Formula; Space group; System; measured; Functional; Remark; Result
CsCl-type CoSi; Pm-3m; -; -; PBE; -; lattice constant a 2.784 Å
RuNiGe2; P4/mmm; (110) face, thickness t = 6.4 Å; -; PBE; -; density of states within about 0.2 eV of the Fermi level 0.694 states/eV per atom
zinc-blende cadmium selenide; F-43m; (110) face, thickness t = 6.6 Å; CdSe (wurtzite, P63mc): ionisation energy 6.62 eV ((110) face, photothreshold); PBEsol; -; ionization energy 5.72 eV
InGaPSb; P3m1; As incorporated on the P sublattice (next to 1 Ga and 3 In), site fraction 1/8; -; PET-OMat-S+D3(BJ) (machine-learned potential); -; substitution energy 0.07 eV
CsCl-type cesium hydride; Pm-3m; (110) face, thickness t = 16.3 Å; -; PBE+D3(BJ); -; ionization energy 2.79 eV
Y2TaNbO8; C2; -; -; r2SCAN; -; volume 12.3 Å³ per atom
Hf3VO8; Cm; -; -; LDA; -; magnetic moment 0.08 μB per atom
vacancy-ordered double perovskite cesium hexachloroplumbate(IV); -; (110) face, thickness t = 15.3 Å; -; PBE; -; electron affinity 5.82 eV
sodium iron arsenide; P4/nmm; Co incorporated on the Fe sublattice, site fraction 1/8; -; rSCAN; -; density of states within about 0.4 eV of the Fermi level 0.455 states/eV per atom
W2MoS5Se; Cm; free-standing 2D crystal, 1L; -; HSE06@PBE; -; calculated smallest direct gap 2.262 eV
Mo3Si; Fm-3m; Al substituting for Si, 1 in 8; -; PBE; -; density of states within about 0.4 eV of the Fermi level 0.754 states/eV per atom
HfMoC; P3m1; Mn incorporated on the Hf sublattice, site fraction 1/9; -; RPBE; -; "density of states within about 0.4 eV of the Fermi level 0.556 states/eV per atom; spin polarisation near the Fermi level 1.52 %; net spin moment of the cell 1.632 μB; largest spin moment on one atom 2.324 μB"
ordered InSe0.5S0.5; Pmn21; -; -; PBEsol; without LO-TO splitting; highest zone-center phonon 292 cm⁻¹
C; Fd-3m; (111) surface, 10.3 Å film, hydrogen-capped; -; PET-MAD-S 1.6 (machine-learned potential); -; surface energy relative to the bulk and H2 molecules -0.774 J/m²
Te3SeO12; P-1; -; -; MACE-MPA-0+D3(BJ) (machine-learned potential); -; volume 11.6 Å³ per atom
B1 indium(III) nitride; -; (001) face, thickness t = 18.6 Å; -; r2SCAN+D4; -; ionization energy 4.33 eV
hcp potassium metal; -; (0001) face, thickness t = 15.6 Å; -; PBE; -; density of states within about 0.2 eV of the Fermi level 0.827 states/eV per atom
ordered Hf0.5Ti0.5N; P4/mmm; vanadium incorporated on the Hf sublattice, site fraction 1/8; -; PBEsol; -; "lattice constant a 3.076 Å; lattice constant c 4.339 Å; mean distance from the doped site to its 6 nearest neighbours 2.144 Å; change in volume per atom -1.719 %"
NbPt2Si3; Pmc21; Ti incorporated on the Nb sublattice, site fraction 1/4; -; r2SCAN; -; density of states within about 0.4 eV of the Fermi level 0.329 states/eV per atom
Bi2Sb2Se2STe3; -; sheet; -; r2SCAN; -; energy of mixing from Bi2Sb2Se3Te3 and Bi2Sb2S3Te3 as such sheets -1.154 meV/atom
Mg2TiGeO6; R3; neutral Ge self-interstitial, vs. pure elements, 40 atoms/cell; -; PBEsol; -; formation energy 5.08 eV
ordered W0.5Mo0.5O3; Pc; Cl incorporated on the O sublattice (site 3 of 6), 8.33% Cl doping; -; RPBE; doubtful: the moment doesn't fit the electron count, so bands are partly filled on this k-mesh; "net spin moment of the cell 0.520 μB; largest spin moment on one atom 0.248 μB"
strontium digermanide; P-3m1; neutral Sr vacancy defect, Sr-rich limit, 27-atom supercell; -; PBE; -; formation energy 2.51 eV
BiSbTe3; C2/m; -; -; PBE+D3(BJ); -; mean spacing of the layers 10.00 Å
LaSO; Cmce; (110) face, thickness t = 10.9 Å; -; PBE0@PBE; -; electron affinity 0.97 eV
ZrPtP2F2; Pm; free-standing 2D crystal, 2-layer; -; r2SCAN; doubtful; work function 4.82 eV
diamond cubic Si; Fd-3m; -; a = 5.43 Å (face-centred cubic), density 2.33 g/cm³ (bulk); PBE; -; "lattice constant a 5.470 Å; density 2.279 g/cm³; mean distance to the nearest neighbour 2.369 Å; mean distance from Si to its 4 nearest neighbours 2.369 Å"
vacancy-ordered double perovskite cesium tin(IV) chloride; -; (111) face, thickness t = 11.9 Å; -; r2SCAN; -; "mean distance to the nearest neighbour 2.720 Å; distance between the film's outermost nuclei 8.895 Å; shortest distance between two atoms 2.446 Å"
L12 LaTl3; -; (111) face, thickness t = 11.1 Å; -; PW91; doubtful: it includes the strain energy of another functional's geometry; surface energy 0.52 J/m²
MoWCo4; F-43m; -; -; PBEsol; -; "density of states within about 0.4 eV of the Fermi level 1.572 states/eV per atom; spin polarisation near the Fermi level -10.90 %; largest spin moment on one atom 0.354 μB"
sinoite (disilicon dinitride oxide); -; neutral Si vacancy defect, periodic cell with 30 atoms; -; HSE06@PBE; -; "calculated widest gap near the Fermi level 4.088 eV; calculated gap between filled and empty levels 1.251 eV; net spin moment of the cell 4 μB; largest spin moment on one atom 0.364 μB"
rock-salt zirconium mononitride; Fm-3m; S incorporated on the N sublattice, site fraction 1/16; -; PBEsol; -; "lattice constant a 4.599 Å; mean distance from the doped site to its 6 nearest neighbours 2.465 Å; change in volume per atom 2.986 %"